Simulation summary

r2SCAN+rVV10 with HSE06 band edges predicts that the point defect V_Se in silver gallium aluminum selenide Ag2GaAlSe4 (space group I-4) (growth conditions most conducive to defect formation) has a defect formation energy E^f for a mid-gap Fermi level of 1.97 eV. r2SCAN+rVV10 predicts that Nb2PtSe2S4 (space group C2/m) has an exfoliation energy of 23.4 meV Å⁻², an E_exfoliation of 79 meV per atom, a monolayer density of states at the Fermi level of 0.14 per eV per atom, a band overlap energy of an isolated layer of 0.60 eV and a single-layer work function Φ of 5.63 eV. r2SCAN+rVV10 predicts that the calcium mercury bromide Ca3HgBr8 (space group R-3m) has a monolayer electron affinity χ of 4.95 eV, a vertical distance between the top and bottom atoms of a layer of 3.18 angstrom, a lattice strain on going from bulk to free-standing monolayer of -0.3 %, a basal spacing of the crystal of 6.28 angstrom and a shortest interatomic distance between layers of 3.92 angstrom. r2SCAN+rVV10 predicts that NiPSe4 (space group C2/m) has a formation energy per atom of -0.2 eV/atom. r²SCAN gives the (110) surface of antifluorite dilithium selenide (Li2Se-terminated, with Li2Se beneath, from the bulk band edges) an E_vac − E_VBM of 5.5 eV. r²SCAN gives the thallium copper sulfide TlCu2S2 (space group I4/mmm) a calculated band-gap energy (incl. SOC) of 0.00 eV. r²SCAN predicts that the (100) surface of ZrTiNi2Cu2Al2 (space group P-4m2) (TiNiCuAl-terminated, with ZrNiCuAl beneath) has a work function of 4.3 eV. r2SCAN with HSE06 band edges predicts that the point defect Al_Ge in AgCuGeSe3 (space group Cc) (growth conditions most conducive to defect formation) has a formation energy at the VBM for charge state 0 of 0.60 eV and a formation energy at the VBM for charge state -1 of 0.76 eV.